DFT results

With PBEsol, we obtain for the (101) surface of BaCr2As2 (I4/mmm) (7.6 Å film) (remark: not the ground state; doubtful) a work function of 3.56 eV.
Calculations on YInTeSe (R3m) with PBEsol yield a lattice constant a of 4.192 Å, a lattice constant c of 23.33 Å, a density of 5.756 g/cm³, a mean distance to the nearest neighbour of 3.009 Å and a shortest distance between two atoms of 2.853 Å.